compound; space group; system; theory; remark; result
AlGa3N4; P3m1; -2.25% strain along [0001], no Poisson relaxation; PET-OMAD-S+D3(BJ) (machine-learned potential); -; "E_strained − E_unstrained 6.727 meV/atom; longitudinal stress in uniaxial tension (+) or compression (−) -8.826 GPa"
MoWN2; Pmm2; +2% biaxial (010) strain at constant perpendicular cell length; SevenNet-0 (machine-learned potential); -; "E_strained − E_unstrained 17.58 meV/atom; mean in-plane stress (negative in compression) 13.14 GPa"
CdGeN2; R3m; -1% (0001) biaxial strain; PET-OMAD-S (machine-learned potential); -; "E_strained − E_unstrained 1.713 meV/atom; mean in-plane stress (negative in compression) -2.041 GPa"
WCaBa2S6; I4/m; +2% (100) biaxial strain; PBEsol; -; "E_strained − E_unstrained 5.282 meV/atom; mean in-plane stress (negative in compression) 1.792 GPa"
NaI; Fm-3m; -1.2% (001) biaxial strain; PBEsol; -; "E_strained − E_unstrained 1.776 meV/atom; mean in-plane stress (negative in compression) -0.549 GPa"
Hg5SSe4; R3m; ε_[0001] = -1%, uniaxial; Stillinger-Weber (force field); -; "E_strained − E_unstrained 0.538 meV/atom; longitudinal stress in uniaxial tension (+) or compression (−) -0.624 GPa"
AlCu3Ni2; Pm; -1.2% (001) biaxial strain; EAM (force field); -; "E_strained − E_unstrained 2.315 meV/atom; mean in-plane stress (negative in compression) -2.623 GPa"
In4S5Se; C2; +2.4% biaxial (010) strain at constant perpendicular cell length; PBE; -; "E_strained − E_unstrained 10.06 meV/atom; mean in-plane stress (negative in compression) 3.036 GPa"
FeGeO3; C2/c; +1.5% (001) biaxial strain; PET-OMat-S (machine-learned potential); doubtful: it relaxed to a cell whose proportions differ from the given one's by over 8%; "E_strained − E_unstrained 2.190 meV/atom; mean in-plane stress (negative in compression) 1.848 GPa"
Ru6NbAl; P4/mmm; +3.6% (001) biaxial strain; PET-OMat-S (machine-learned potential); -; "E_strained − E_unstrained 22.71 meV/atom; mean in-plane stress (negative in compression) 6.754 GPa"
t-HfO2; -; +1% (001) biaxial strain; PET-OMat-S (machine-learned potential); -; "E_strained − E_unstrained 3.937 meV/atom; mean in-plane stress (negative in compression) 5.536 GPa"
ZrO2; Pca21; -1% biaxial strain in the (001) plane; rigid-ion Morse (force field); -; "E_strained − E_unstrained 4.517 meV/atom; mean in-plane stress (negative in compression) -6.437 GPa"
Ge2Sb2Te5; Cm; ε_[001] = -2.4%, uniaxial; PBEsol; -; "E_strained − E_unstrained 4.390 meV/atom; longitudinal stress in uniaxial tension (+) or compression (−) -1.871 GPa"
Pd3Co5Fe8; Cmm2; +3% biaxial (001) strain at constant perpendicular cell length; EAM (force field); doubtful: it relaxed to a cell whose proportions differ from the given one's by over 8%; "E_strained − E_unstrained 25.79 meV/atom; mean in-plane stress (negative in compression) 10.58 GPa"
Zn6S5Se; P3m1; +1.5% biaxial strain in the (0001) plane, other dimensions held; PET-OMat-S (machine-learned potential); -; "E_strained − E_unstrained 4.552 meV/atom; mean in-plane stress (negative in compression) 2.255 GPa"
InMg6LiO8; P4/mmm; +1.5% (110) biaxial strain; PBE; -; "E_strained − E_unstrained 4.138 meV/atom; mean in-plane stress (negative in compression) 4.598 GPa"
B1 LaP; -; +3% biaxial (001) strain at constant perpendicular cell length; PBEsol; -; "E_strained − E_unstrained 27.41 meV/atom; mean in-plane stress (negative in compression) 5.153 GPa"
In3GaTe2Se2; P3m1; -4.5% uniaxial strain along [1-100]; PET-OMAD-S+D3(BJ) (machine-learned potential); -; "E_strained − E_unstrained 9.722 meV/atom; longitudinal stress in uniaxial tension (+) or compression (−) -2.394 GPa"
alpha-BeI2; Ibam; ε_[001] = +0.8%, uniaxial; MACE-MPA-0+D3(BJ) (machine-learned potential); -; "E_strained − E_unstrained 0.217 meV/atom; longitudinal stress in uniaxial tension (+) or compression (−) 0.255 GPa"
TiVGeSi3; C2; -0.8% uniaxial strain along [001]; PET-MAD-S 1.6 (machine-learned potential); -; "E_strained − E_unstrained 0.911 meV/atom; longitudinal stress in uniaxial tension (+) or compression (−) -2.735 GPa"
Ti2HfBa3O9; Cm; -0.75% (001) biaxial strain; MACE-MPA-0 (machine-learned potential); -; "E_strained − E_unstrained 1.330 meV/atom; mean in-plane stress (negative in compression) -2.052 GPa"
Al2Se2ClBr; Pmm2; -2.4% (001) biaxial strain; PBEsol+D3(BJ); -; "E_strained − E_unstrained 12.06 meV/atom; mean in-plane stress (negative in compression) -3.702 GPa"
WTi2Ta3N6; P3; +1.2% (0001) biaxial strain; CHGNet 0.3.0 (machine-learned potential); -; "E_strained − E_unstrained 6.577 meV/atom; mean in-plane stress (negative in compression) 2.688 GPa"
Ge2SbAlS5; -; sheet, +1.6% biaxial strain in its plane; PBE; -; "E_strained − E_unstrained 4.265 meV/atom; average in-plane stress (tensile positive) 3.048 N/m"
ZnMgO2; P3m1; -1% (0001) biaxial strain; rigid-ion Morse (force field); -; "E_strained − E_unstrained 1.210 meV/atom; mean in-plane stress (negative in compression) -1.671 GPa"
MoW3O12; Cm; ε_[100] = -2.4%, uniaxial; r2SCAN; -; "E_strained − E_unstrained 4.630 meV/atom; longitudinal stress in uniaxial tension (+) or compression (−) -4.399 GPa"
CuSnO2; -; isolated sheet, +4.5% in-plane uniaxial strain perpendicular to the shortest lattice vector; PBEsol; -; "E_strained − E_unstrained 8.291 meV/atom; 2D uniaxial stress σ (positive in tension) 1.959 N/m"
GeAsSe; -; isolated sheet, isotropic in-plane strain of +1%; PET-MAD-S 1.6+D3(BJ) (machine-learned potential); -; "E_strained − E_unstrained 1.443 meV/atom; average in-plane stress (tensile positive) 0.532 N/m"
Al2NP; R3m; strained +1.12% in shear between [0001] and [1-100]; PBE+D3(BJ); -; "E_strained − E_unstrained 0.295 meV/atom; shear stress component 0.563 GPa"
VCuSSe; Pmm2; +0.5% (001) biaxial strain; PET-OMat-S (machine-learned potential); -; "E_strained − E_unstrained 0.175 meV/atom; mean in-plane stress (negative in compression) 0.278 GPa"
wurtzite GaN; P63mc; +2.4% biaxial strain in the (0001) plane; Stillinger-Weber (force field); -; "E_strained − E_unstrained 16.54 meV/atom; mean in-plane stress (negative in compression) 9.399 GPa"
romarchite (SnO); -; +2.4% (001) biaxial strain; PBE+D3(BJ); -; "E_strained − E_unstrained 9.311 meV/atom; mean in-plane stress (negative in compression) 3.644 GPa"